Computed values

B2LaN2 in Cmmm, No. 65 was studied in DFT-r2SCAN, where its volume per atom equals 11.4 A^3/atom.